crystal & space group & system & method & relative volume variation [%] \\
\hline
Ga7P2Bi2Sb3 & R3m & at a pressure of 6 GPa & r2SCAN meta-GGA & -8.463 \\
TaCo2Al5 & I4/mmm & at 3 GPa & r2SCAN meta-GGA & -1.769 \\
Be2Zn3S5 & R3m & at 5 GPa & r2SCAN meta-GGA & -5.140 \\
TaSn3S2Se6 & P3m1 & at a pressure of 3 GPa & r2SCAN+D3(BJ) & -7.185 \\
In5Ga3Se7S & P3m1 & at a pressure of 1 GPa & HSE06+D3 & -3.928 \\
C3I3N3 & R-3c & at a pressure of 1.5 GPa & HSE06+D3 & -12.71 \\
Bi2RuTiO6 & R-3m & at a pressure of 1.5 GPa & r2SCAN meta-GGA & -1.252 \\
Co7Ni2Cu & P3m1 & at a pressure of 4 GPa & DFT (PBEsol) & -1.669 \\
TiMo2S8 & P-3m1 & at a pressure of 1 GPa & r2SCAN+D3(BJ) & -3.922 \\
xenon & P63/mmc & at a pressure of 4 GPa & HSE06+D3 & -40.50 \\
CoIr3Ge2 & P-6m2 & at a pressure of 6 GPa & r2SCAN meta-GGA & -2.161 \\
NOClF4 & I4cm & at 2 GPa & HSE06+D3 & -7.211 \\